Computed values

Formula & Case & Theory & Result \\
\hline
gaseous ZnCl2(SMe2) & name: dichloro(dimethyl sulfide)zinc & ωB97M-V//ωB97X-D3(BJ) & contribution of zinc 4s atomic orbitals to the molecular orbital holding the excess electron in the relaxed anion 54 %; contribution of chlorine 3p atomic orbitals to the molecular orbital holding the excess electron in the relaxed anion 17 %; contribution of sulfur 3p atomic orbitals to the molecular orbital holding the excess electron in the relaxed anion 4 %; fraction of the relaxed anion's excess-electron orbital outside the occupied free-atom shells 20 %; r$_{rms}$ of the extra electron's orbital in the relaxed anion 2.2 Å \\
gaseous ZnH(SMe) & name: hydrido(methanethiolato)zinc & ωB97M-V//ωB97X-D3(BJ) & contribution of zinc 4s atomic orbitals to the molecular orbital holding the excess electron in the relaxed anion 36 %; contribution of hydrogen 1s atomic orbitals to the molecular orbital holding the excess electron in the relaxed anion 17 %; contribution of sulfur 3p atomic orbitals to the molecular orbital holding the excess electron in the relaxed anion 11 %; fraction of the relaxed anion's excess-electron orbital outside the occupied free-atom shells 34 %; r$_{rms}$ of the extra electron's orbital in the relaxed anion 2.3 Å \\
gaseous Zn(OEt)2 & name: diethoxozinc & ωB97M-V//ωB97X-D3(BJ) & contribution of zinc 4s atomic orbitals to the molecular orbital holding the excess electron in the relaxed anion 54 %; contribution of oxygen 2p atomic orbitals to the molecular orbital holding the excess electron in the relaxed anion 15 %; fraction of the relaxed anion's excess-electron orbital outside the occupied free-atom shells 24 %; r$_{rms}$ of the extra electron's orbital in the relaxed anion 2.0 Å \\
gaseous ZnCl2(AsH3) & name: (arsine)dichlorozinc & ωB97M-V//ωB97X-D3(BJ) & contribution of zinc 4s atomic orbitals to the molecular orbital holding the excess electron in the relaxed anion 57 %; contribution of chlorine 3p atomic orbitals to the molecular orbital holding the excess electron in the relaxed anion 20 %; fraction of the relaxed anion's excess-electron orbital outside the occupied free-atom shells 17 %; r$_{rms}$ of the extra electron's orbital in the relaxed anion 2.1 Å \\